Simulation summary

Formula & Space group & System & Functional & Remark & Result \\
\hline
MgBa$_2$AsP & Cmc2$_1$, orthorhombic & - & HSE06 & - & theoretical lowest direct bandgap 1.79 eV \\
Nd$_3$SbTe$_2$ & Immm, orthorhombic & nickel in an interstitial position (Ni$_{\mathrm{i}}$) & r2SCAN+rVV10 & 4f moments left out & E$_{bind}$ (single Ni interstitial) -0.38 eV; relaxation volume Ω$_{rel}$ of an interstitial nickel atom 3.7 Å3; Δμ$_{tot}$ of the cell upon incorporation of a single Ni atom 0.00 μB \\